## Ge2In3IrSr3 (space group P-62m)
r²SCAN results
absolute value of eQV_zz/h at the indium nucleus: 190 MHz
highest pure quadrupole resonance frequency of indium: 31.4 MHz
electric field gradient Vzz at Ge: -17.7 ×10²¹ V/m²
quadrupole asymmetry parameter for germanium: 0.00
absolute value of eQV_zz/h at the germanium nucleus: 83.8 MHz
highest pure quadrupole resonance frequency of germanium: 14.0 MHz

## GeLi2MgS4 (space group Pmn21)
HSE06 results
calculated minimum direct band gap: 3.90 eV
calculated band gap with SOC: 3.85 eV

## C14H15FN2O2S (space group P-1)
r²SCAN+rVV10 results
electron effective mass at 15° from the normal to the bc plane: 4.8 m_0
me* at 14° from b: 8.2 m_0
electron mass 4° off the ab-plane normal: 39 m_0

## Al4Mg2O18Si5 (space group P1)
r²SCAN shifted to the HSE06 gap results
RI (long-wavelength limit): 1.51
ε_inf: 2.27
refractive index at 589 nm: 1.52
Δn (long-wavelength limit): 0.010
optical birefringence at 589 nm: 0.011
Abbe number Vd: 80
experiment: Al4Mg2O18Si5 (cordierite): refractive index = 1.55 (at 589 nm, single value listed); Al4Mg2O18Si5 (cordierite, Cccm): size of the birefringence = 0.01

## Ba7In2P (space group C2/c)
r²SCAN results
shortest Ba–P bond length: 3.27 Å
shortest Ba–In bond length: 3.47 Å

## AsLi2 (space group P-62c)
r²SCAN results
DOS at the Fermi level: 0.17 per eV per atom

## Ag6LaY2 (space group P6/mmm)
r²SCAN results
La 5d partial density of states at the Fermi level per eV per La atom: 1.53
La 4f partial density of states at the Fermi level per eV per La atom: 0.18
Y 4d partial density of states at the Fermi level per eV per Y atom: 1.27
Ag 4d partial density of states at the Fermi level per eV per Ag atom: 0.046

## InSb2Ti5 (space group I4/mcm)
r²SCAN results
occupation n_5s per Sb atom: 1.5
mean energy of the filled antimony 5s states measured from the Fermi level: -10.46 eV
occupation n_5p per Sb atom: 3.8
mean energy of the filled antimony 5p states measured from the Fermi level: -3.84 eV

## LaSSe (space group I4/mmm)
r²SCAN results
absorption cross section per particle volume (C_abs/V) for a small sphere immersed in water, 400 to 700 nm: 27 μm²/μm³
absorption cross section per particle volume (C_abs/V) for a small sphere immersed in water, 700 to 1350 nm: 4.2 μm²/μm³

## AuMgSc2 (space group P4/mmm)
r²SCAN results
V/N: 20.3 Å3/atom

## Zr2WAl3 (space group R-3m)
r²SCAN results
V/N: 17.9 Å3/atom

## ordered RuGe0.2Si0.8 (space group P4/mmm)
r²SCAN results
shear modulus G: 110 GPa
E-modulus: 291 GPa
Poisson's ratio: 0.32
density: 9.09 g/cm³
bulk modulus B: 271 GPa
universal anisotropy index (5G_V/GR + KV/KR − 6): 0.82